GGA-PBEsol run on antiperovskite La3InO, at 1 GPa (remark: without LO-TO splitting) finished: highest Γ-point phonon frequency = 364 1/cm
r²SCAN run on trigonal CaCd2O3 (calcium cadmium oxide) (P-3m1) finished: calculated density = 6.480 g/cc, mean distance to the closest neighbouring atom = 2.368 Å, lattice constant a = 3.378 Å, lattice parameter c = 8.115 Å, avg. NN distance at the Ca site (6 neighbors) = 2.366 Å
LDA run on monoclinic YSc2In3Se6 (yttrium scandium indium selenide) (C2/m) (remark: doubtful: the gap is so narrow that the bands may be inverted) finished: directionally averaged hole effective mass (harmonic mean) = 0.195 m0
PET-OMat-S+D3(BJ) (machine-learned potential) run on In3PSb2 (P3m1) finished: mean atomic volume = 31.8 Å³ per atom
GGA-PBEsol run on Zr2Ti2GeSi (P4mm) finished: E_form = -0.83 eV per atom
r²SCAN run on hexagonal Ti4InSiC2 (P-6m2) finished: DOS near EF (about ±0.2 eV) = 0.391 states/eV per atom
BEEF-vdW run on monoclinic Rb2AuAgSe2 (rubidium gold silver selenide) (C2/m) (remark: without LO-TO splitting) finished: highest Γ-point phonon frequency = 234 1/cm
HSE03 run on chalcopyrite cadmium germanium arsenide finished: mean atomic volume = 25.4 Å³ per atom